1. cubic KBaAs [F-43m], on the lattice of KBaSb: DFT-PBEsol conduction-band effective mass 0.20 m0
2. orthorhombic Mo2InGaO8 [Imm2], at 2.5 GPa: DFT (r2SCAN) volume 11.2 Å3/atom
3. rhombohedral W6Cu7 [R-3m]: DFT (r2SCAN) density of electronic states g(E) within roughly 0.4 eV on either side of the Fermi level 0.667 states/eV per atom, GH 82.02 GPa, modulus of elasticity (Hill average) 222.5 GPa, second-order elastic constant C11 352.2 GPa, second-order elastic constant C12 247.0 GPa, second-order elastic constant C13 168.0 GPa
4. orthorhombic CoNiFe6 [Cmmm]: DFT (r2SCAN) lattice parameter a 2.887 Å, b-axis length 3.993 Å, unit cell dimension c 15.93 Å, D_calc 8.186 g/cm³, avg. NN distance rNN 2.444 Å, minimum first-shell coordination distance d_min of Fe 2.430 Å
5. trigonal V4Se7S [P3m1], no spin: HSE06+D3(BJ) density of electronic states g(E) within roughly 0.4 eV on either side of the Fermi level 0.493 states/eV per atom
6. tetragonal RaFe2Bi2 [I4/mmm]: DFT-PBEsol (remark: doubtful) magnetocrystalline anisotropy per atom (positive favours an easy axis over an easy plane) 0.821 meV atom⁻¹, uniaxial magnetocrystalline anisotropy constant Ku (positive for easy axis) 5.187 MJ/m³
7. hexagonal La2O3, +4.5% shear strain between [1-100] and [0001]: PBEsol+D3(BJ) computed energy gap 3.73 eV [observed: unstrained La2O3 (P-3m1): band gap 6.0 eV (indirect, approximate)]
8. LiAl2 [Fm-3m]: hybrid DFT (HSE06) volume 17.5 Å3/atom
9. tetragonal YCo2As2 [I4/mmm]: DFT (LDA) net magnetization 0.26 Bohr magnetons per atom
10. orthorhombic Al4B3As7 [Imm2]: DFT-PBEsol heat of formation -0.09 eV/atom
11. Sn3Ge2SiN8 [R3m], +1% uniaxial strain along [1-100]: DFT (LDA) computed energy gap 0.65 eV
12. rhombohedral YZr2Rh4Zn [R-3m]: DFT (LDA) density of electronic states g(E) within roughly 0.2 eV on either side of the Fermi level 0.726 states/eV per atom